Calculated properties

Q: What does transition-state theory on RPBE//r²SCAN+rVV10 give for the reaction O-Si(SiCl3)Cl2* + H2O → O-Si(SiCl3)Cl(OH)* + HCl (co-reactant's ligand exchange; following O-H* + Si2Cl6 → O-Si(SiCl3)Cl2* + HCl; the grafted Si is bonded to one O of the surface; SiCl3 = trichlorosilyl) on a-SiO2 with 4.1 OH/nm² (1.45 nm² slab cell) (remark: r2SCAN+rVV10 missed its lab check on barriers; a higher saddle may lie on the way; one patch of a glass that a learned potential made)?
A: The log10 of the number of barrier crossings per second per free site from the gas at 1 Torr, 100 °C is -5.7, the log10 of the number of barrier crossings per second per free site from the gas at 1 Torr, 200 °C is -4.3, the log10 of the number of barrier crossings per second per free site from the gas at 1 Torr, 300 °C is -3.4, the log10 of the number of barrier crossings per second per free site from the gas at 1 Torr, 400 °C is -2.8 and the log10 k (s⁻¹) for barrier crossing from the adsorbed state, 100 °C is 3.1.